DFT results

Within GLLB-SC, ordered Sn0.25Ge0.75Se (space group #6) ((001) biaxial strain, ε = +1.5%) is found to have an electron effective mass of 0.40 electron masses.
Within SevenNet-0 (machine-learned potential), CuCr2S4 (space group #227) is found to have a formation energy of -0.67 eV per atom.
Within GGA-PBE, an atomically thin sheet of VSn2S6 (ε_biax = +2% in plane) is found to have a density of states within about 0.2 eV of the Fermi level of 0.363 states/eV per atom, a spin polarisation near the Fermi level of 94.54 % and a largest spin moment on one atom of 0.890 μB.
MgHfO3 (space group R3c) was studied in SevenNet-0 (machine-learned potential), where its volume equals 11.6 Å³ per atom.
Within GGA-PBEsol, ordered GaP0.5As0.5 (space group #156) (fixed Al2PAs cell) is found to have an elastic constant C33 of 164.7 GPa, an elastic constant C44 of 38.10 GPa, a Poisson's ratio (Hill average) of 0.234, a longitudinal speed of sound in a polycrystal of 5.338 km/s, a transverse speed of sound in a polycrystal of 3.146 km/s and an elastic Debye temperature of 372.6 K.
Within HSE06@PBE, GaAl2B3N6 (space group #8) (uniaxial strain ε = +3% along [100]) is found to have a theoretical band gap of 5.30 eV.
Within GGA-PBE, ordered Cd0.5Zn0.5S (space group #156) (P3m1-ordered, unlike-pair fraction 25%) is found to have a volume of 22.9 Å³ per atom.
LaIn3Si2 (space group #191) was studied in r²SCAN, where its theoretical band gap equals 0.00 eV.
Within GGA-PBEsol, PdHgP4 (space group #7) is found to have a hole mass (harmonic mean over directions) of 0.838 m_e.
ordered Ga0.5Al0.5Sb (space group #46) was studied in LDA, where its volume equals 28.3 Å³ per atom.
Within GGA-PBEsol, BaCaTi2O6 (space group #123) (fixed BaSrTi2O6 cell) is found to have a mean distance to the nearest neighbour of 2.114 Å and a mean distance from the Ca site to its 12 nearest neighbours of 2.738 Å.
Ba6Y2Co4O15 (space group #5) was studied in PBE+U, where its volume equals 16.5 Å³ per atom.
Ti2TaCo6Al3 (space group Pmm2) (+1% biaxial strain in the (001) plane) was studied in GGA-PBEsol, where its lattice constant a equals 3.386 Å, its lattice constant b equals 3.939 Å, its lattice constant c equals 11.24 Å, its density equals 7.879 g/cm³, its mean distance to the nearest neighbour equals 2.468 Å and its shortest distance from Ta to its first shell of neighbours equals 2.522 Å.
Within GGA-PBE, Sr3MgNb2O9 (space group P-3m1) is found to have a bulk modulus of 135 GPa.
Within GGA-PBE, Hf2N2S (space group #71) is found to have a volume of 16.6 Å³ per atom.
Within LDA, hcp Re (space group P63/mmc) (+1.5% biaxial strain in the (0001) plane, other dimensions held) is found to have a density of states within about 0.2 eV of the Fermi level of 0.837 states/eV per atom, an energy relative to the unstrained cell of 17.29 meV/atom and a mean in-plane stress, positive in tension of 13.27 GPa.